Computed values

C interstitial at the asymmetric Σ17 (1 -5 5)/(-7 -1 1) grain boundary in bcc Mo (misorientation 61.9°), site ranked 41 of 64 by stability with a machine-learned interatomic potential (1 = most stable), 0.71 solute atoms/nm²; RPBE (remark: not checked against measurements; may depend on the cell's size); E_seg relative to the most stable site in bulk Mo (negative if bound): -0.63 eV